DD-PBE0 on HSE06 geometries gives hafnium-site scandium neighboring hafnium-site titanium in hafnium dioxide in Pca2₁ (charge 0, spin 1/2, about C1 symmetry, nucleus: Ti with 7 O at 1.98 to 2.28 Å, part of the defect, 2.03 Å from the atom with the most spin) (remark: transition-metal guests' couplings missed their lab check; a lower, rearranged state exists; the electron may be partly the host's own; the orbital term is left out, and may be large) an axial ⁴⁷Ti hyperfine coupling b (A∥ = a + 2b) of -0.21 MHz.